First-principles data

## FeCoTe₂ (Imm2), +2.4% equibiaxial strain in (001)
DFT-PBEsol results
volume: 17.6 Å³/atom

## W3ReS8 (P-6m2)
PBE+D3(BJ) results
remark: doubtful
largest spin moment on one atom: 0.322 μB

## YScAlN₃ (P3m1)
DFT-PBE results
mean electron effective mass: 0.28 m_e

## Si5GeN8 (Pm), +3% biaxial strain in the (001) plane
DFT-PBE results
lattice constant a: 7.950 Å
lattice constant b: 3.043 Å
lattice constant c: 7.676 Å
density: 3.394 g/cm³
mean distance to the nearest neighbour: 1.761 Å
shortest distance from N to its first shell of neighbours: 1.727 Å

## Na₃VAs₂ (Ibam)
DFT-PBE results
largest spin moment on one atom: 0.250 μB

## WC (P63mc), on the lattice of WN
DFT-PBE results
remark: doubtful
density of states within about 0.2 eV of the Fermi level: 0.231 states/eV per atom
mean Fermi velocity: 3.779 10⁵ m/s

## Pd₂NiPtGe₄ (Pm), -2.4% equibiaxial strain in (001)
TPSS results
density of states within about 0.2 eV of the Fermi level: 0.342 states/eV per atom

## TaWMoP₃ (Amm2)
DFT-PBE results
volume: 15.1 Å³/atom

## La₄BiSb (Cmcm)
SevenNet-l3i5 (machine-learned potential) results
formation energy: -0.84 eV/atom

## InGaMgO₄ (R3m)
DFT-PBE results
remark: without LO-TO splitting
highest zone-center phonon frequency: 624 cm-1

## TiSnPt₂S₈ (C2/m), +1.2% equibiaxial strain in (001)
DFT-PBE results
calculated smallest direct gap: 0.679 eV

## CaSrTi₂O₆ (P4/mmm)
SevenNet-0 (machine-learned potential) results
volume: 12.0 Å³/atom